Simulation summary

Compound & Symmetry & Functional & Formation energy per atom [eV/atom] \\
\hline
Hg₂₄(B₃O₆)₃(BO₃)₅ & R3 & r2SCAN meta-GGA & -1.38 \\